First-principles data

With PET-OMAD-S (machine-learned potential), we obtain for D022 TiAl3 in I4/mmm (at 4.5 GPa) a volume of 15.0 A^3/atom.

Calculations on VMn<sub>3</sub>O<sub>8</sub> in R-3m, No. 166 ([11-20] axis strained uniaxially by +1.5%) with PBE+D3(BJ) yield a cell parameter a of 5.784 Å, a c-axis length of 13.56 Å, a crystal density of 4.319 g/cm^3, an average nearest-neighbor distance ⟨d<sub>NN</sub>⟩ of 1.917 Å, a minimum distance from V to its nearest neighbors of 1.920 Å and a maximum first-shell V–neighbour separation r<sub>max</sub> of 1.938 Å.

Calculations on B<sub>3</sub>NP<sub>2</sub> in Imm2, No. 44 with GFN1-xTB (tight binding) (remark: without LO-TO splitting) yield a maximum zone-center phonon frequency (no LO-TO splitting) of 914 1/cm.

Calculations on AuInCr<sub>4</sub>Se<sub>8</sub> in F-43m, No. 216 (keeping the AuInCr<sub>4</sub>S<sub>8</sub> lattice) with DFT-LDA yield a density of states within about 0.4 eV of the Fermi energy of 0.370 states/eV per atom, a spin polarization near E<sub>F</sub> of 9.06 % and a largest atomic spin magnetic moment of 2.691 μB.

With HSEsol, we obtain for a nanosheet of copper(II) fluoride (CuF<sub>2</sub>) a theoretical band-gap energy of 4.55 eV.

Calculations on PdPt3Ni4Si8 in Pm (at 20 GPa) with SCAN yield a density of states within about 0.4 eV of the Fermi energy of 0.241 states/eV per atom.

With DFT-LDA, we obtain for Sn3Si in P-4m2 (-1.5% biaxial strain in the (100) plane) a volume of 29.1 A^3/atom.

With SevenNet-l3i5 (machine-learned potential), we obtain for Ge6SSe5 in P2/m a ΔE<sub>f</sub> of -0.20 eV per atom.

With rSCAN, we obtain for Mn2S3 in R-3c (remark: not the ground state) a largest atomic spin magnetic moment of 3.864 μB.

With DFT (PBEsol), we obtain for Li<sub>2</sub>VNbO<sub>6</sub> in Amm2, No. 38 (keeping the Li<sub>2</sub>TaNbO<sub>6</sub> lattice) a theoretical band-gap energy of 2.20 eV.

Calculations on Ti<sub>2</sub>TaVSi<sub>4</sub> in Pmmm, No. 47 ([100] axis strained uniaxially by +1.2%) with DFT (PBEsol) yield a theoretical band-gap energy of 0.00 eV.

With PET-OMat-S (machine-learned potential), we obtain for Ge<sub>3</sub>Hf<sub>3</sub>N<sub>8</sub> in P-6, No. 174 (remark: without LO-TO splitting) a maximum zone-center phonon frequency (no LO-TO splitting) of 835 1/cm.